Calculations on scandium sulfide (Sc3S2) (R-3m, no. 166) with GGA-PBEsol yield an elastic stiffness constant C33 of 154.8 GPa, an elastic stiffness constant C44 of 51.72 GPa, a Poisson's ratio (Hill) of 0.272, a v_L (polycrystal) of 6.612 km s⁻¹, a polycrystalline transverse sound velocity of 3.702 km s⁻¹ and a θ_D from the mean sound velocity of 460.8 K.

With GGA-PBEsol, we obtain for Ge3Pb3C2 (R3m) an elastic stiffness constant C33 of 125.2 GPa, an elastic stiffness constant C44 of 6.79 GPa and a Poisson's ratio (Hill) of 0.353.

With GGA-PBEsol, we obtain for Ga2SbSe4 (I4/m, no. 87) an elastic stiffness constant C33 of 81.25 GPa, an elastic stiffness constant C44 of 8.34 GPa, a Poisson's ratio (Hill) of 0.247, a v_L (polycrystal) of 2.816 km s⁻¹, a polycrystalline transverse sound velocity of 1.632 km s⁻¹ and a θ_D from the mean sound velocity of 184.4 K.

Calculations on the Sr-Ca-La-Ir compound SrCa2LaIr (P4/mmm, no. 123) with GGA-PBEsol yield an elastic stiffness constant C33 of 107.9 GPa, an elastic stiffness constant C44 of 16.96 GPa, a polarization-averaged intraband plasma energy of 3.028 eV, a ħω_p,ab of 2.985 eV, a Drude plasma frequency for light polarized along c of 3.111 eV and a mean ρ_0 × λ over crystal directions of 22.89 10⁻¹⁶ Ω m².

Calculations on calcium palladium copper phosphide (Ca2PdCuP2) (P-6m2, no. 187) with GGA-PBEsol yield an elastic stiffness constant C33 of 105.5 GPa, an elastic stiffness constant C44 of 37.81 GPa, a Poisson's ratio (Hill) of 0.293, a v_L (polycrystal) of 5.494 km s⁻¹, a polycrystalline transverse sound velocity of 2.974 km s⁻¹ and a θ_D from the mean sound velocity of 372.1 K.

With HSE06, we obtain for ordered Ba0.5Sr0.5Au (P4/mmm, no. 123) an elastic stiffness constant C33 of 59.66 GPa, an elastic stiffness constant C44 of 14.80 GPa, a Poisson's ratio (Hill) of 0.306, a v_L (polycrystal) of 2.549 km s⁻¹, a polycrystalline transverse sound velocity of 1.348 km s⁻¹ and a θ_D from the mean sound velocity of 143.9 K.

Calculations on Zn2AsBr (P-4m2, no. 115) with GGA-PBEsol yield an elastic stiffness constant C33 of 53.52 GPa, an elastic stiffness constant C44 of 21.41 GPa, a Poisson's ratio (Hill) of 0.306, a v_L (polycrystal) of 3.858 km s⁻¹, a polycrystalline transverse sound velocity of 2.038 km s⁻¹ and a θ_D from the mean sound velocity of 234.2 K.

With GGA-PBEsol, we obtain for the Ti-W-Pd compound Ti4WPd3 (P4/mmm, no. 123) an elastic stiffness constant C33 of 227.1 GPa, an elastic stiffness constant C44 of 54.78 GPa, a Poisson's ratio (Hill) of 0.391, a v_L (polycrystal) of 5.007 km s⁻¹, a polycrystalline transverse sound velocity of 2.122 km s⁻¹ and a θ_D from the mean sound velocity of 287.5 K.

Calculations on the Ru-Cu-Al compound RuCuAl4 (P3m1, no. 156) with GGA-PBEsol yield an elastic stiffness constant C33 of 199.8 GPa, an elastic stiffness constant C44 of 60.49 GPa, a polarization-averaged intraband plasma energy of 6.319 eV, a ħω_p,ab of 6.702 eV, a Drude plasma frequency for light polarized along c of 5.476 eV and a mean ρ_0 × λ over crystal directions of 9.542 10⁻¹⁶ Ω m².

Calculations on the Y-Ti-Pt compound YTiPt (P4/nmm, no. 129) with GGA-PBEsol yield an elastic stiffness constant C33 of 171.1 GPa, an elastic stiffness constant C44 of 31.39 GPa, a polarization-averaged intraband plasma energy of 3.477 eV, a ħω_p,ab of 3.681 eV, a Drude plasma frequency for light polarized along c of 3.029 eV and a mean ρ_0 × λ over crystal directions of 12.55 10⁻¹⁶ Ω m².

With GGA-PBEsol, we obtain for Mg2GeSiN4 (I-4, no. 82) an elastic stiffness constant C33 of 183.9 GPa, an elastic stiffness constant C44 of 149.8 GPa, a Poisson's ratio (Hill) of 0.278, a v_L (polycrystal) of 8.608 km s⁻¹, a polycrystalline transverse sound velocity of 4.771 km s⁻¹ and a θ_D from the mean sound velocity of 707.6 K.

With GGA-PBEsol, we obtain for Hf2V4CN5 (P3m1) an elastic stiffness constant C33 of 504.5 GPa, an elastic stiffness constant C44 of 186.6 GPa, a Poisson's ratio (Hill) of 0.273, a v_L (polycrystal) of 7.447 km s⁻¹, a polycrystalline transverse sound velocity of 4.162 km s⁻¹ and a θ_D from the mean sound velocity of 650.5 K.